Calculated properties

- HfZrO<sub>4</sub> (Pc), carbon on the oxygen site complexed with aluminum on the hafnium site (C<sub>O</sub>–Al<sub>Hf</sub>), polar orthorhombic phase, Hf and Zr in alternate (001) planes, charge +3, at a 3-fold site of O, C1 symmetry, atom: the defect's C, with 2 O and 1 Al as neighbours: r²SCAN Einstein frequency along the stiffest axis (all other atoms fixed) 1137 cm⁻¹, single-atom vibrational frequency along the axis of intermediate stiffness with all other atoms frozen 1063 cm⁻¹, Einstein wavenumber along the softest principal axis (all other atoms fixed) 517 cm⁻¹
- wurtzite BeO (P6<sub>3</sub>mc), boron on the beryllium site (B<sub>Be</sub>), charge -1, Cs symmetry, atom: the defect's B, with 3 O and 2 Be as neighbours: PBEsol at r²SCAN's lattice Einstein frequency along the stiffest axis (all other atoms fixed) 847 cm⁻¹
- diamond (C), oxygen at a substitutional site complexed with oxygen at a substitutional site (O<sub>C</sub>–O<sub>C</sub>), charge +1, Cs symmetry, atom: the defect's O with the shorter distance to its nearest C, with 2 C as neighbours: r²SCAN Einstein frequency along the stiffest axis (all other atoms fixed) 847 cm⁻¹, single-atom vibrational frequency along the axis of intermediate stiffness with all other atoms frozen 770 cm⁻¹, Einstein wavenumber along the softest principal axis (all other atoms fixed) 532 cm⁻¹, Einstein frequency along the stiffest axis (all other atoms fixed, 96-site supercell, single k-point) 848 cm⁻¹
- Si, nickel interstitial complexed with sulfur at a substitutional site (Ni<sub>i</sub>–S<sub>Si</sub>), charge +2, C1 symmetry, atom: the defect's S, with 1 Ni and 4 Si as neighbours: RPBE at r²SCAN's lattice Einstein frequency along the stiffest axis (all other atoms fixed, 64-site supercell, single k-point) 321 cm⁻¹
- zircon-type ZrSiO<sub>4</sub>, silicon-site vacancy complexed with phosphorus on the silicon site (V<sub>Si</sub>–P<sub>Si</sub>), charge 0, Cs symmetry, atom: the defect's O, with 1 O and 2 Zr as neighbours: r²SCAN Einstein frequency along the stiffest axis (all other atoms fixed) 880 cm⁻¹, single-atom vibrational frequency along the axis of intermediate stiffness with all other atoms frozen 379 cm⁻¹, Einstein wavenumber along the softest principal axis (all other atoms fixed) 218 cm⁻¹
- m-ZrO<sub>2</sub>, oxygen-site vacancy complexed with silicon on the zirconium site (V<sub>O</sub>–Si<sub>Zr</sub>), charge 0, at a 3-fold site of O, C1 symmetry, atom: the defect's Si, with 3 O as neighbours: HSE06 at r²SCAN's lattice Einstein frequency along the stiffest axis (all other atoms fixed) 497 cm⁻¹
- 4H-SiC, titanium on the silicon site complexed with phosphorus on the carbon site (Ti<sub>Si</sub>–P<sub>C</sub>), 4H polytype, charge +1, C3v symmetry, atom: the defect's P, with 3 Si and 1 Ti as neighbours: RPBE at r²SCAN's lattice Einstein frequency along the stiffest axis (all other atoms fixed) 444 cm⁻¹
- rhombohedral LaAlO<sub>3</sub> (R-3c), nitrogen on the oxygen site complexed with nitrogen on the oxygen site (N<sub>O</sub>–N<sub>O</sub>), charge +2, C1 symmetry, atom: one of the defect's two N, with 1 N, 2 Al and 4 La as neighbours: r²SCAN Einstein frequency along the stiffest axis (all other atoms fixed) 1029 cm⁻¹, single-atom vibrational frequency along the axis of intermediate stiffness with all other atoms frozen 444 cm⁻¹, Einstein wavenumber along the softest principal axis (all other atoms fixed) 347 cm⁻¹